1. h-boron nitride, vacancy on the B sublattice complexed with C on the B site (V_B–C_B), at the measured lattice, charge 0, spin 1, about Cs symmetry, nucleus: B with 3 N at 1.40 to 1.45 Å, 1.4 Å from the atom with the most spin: HSE06 (remark: not fully relaxed) boron-11 quadrupole coupling constant (QCC) 3.50 MHz, η 0.17, spin-up minus spin-down electron count in the atom's Voronoi cell 0.007 electrons, Ns↑ − Ns↓ in the atom's PAW sphere -0.001 electrons, PAW-sphere p spin population of the atom -0.002 electrons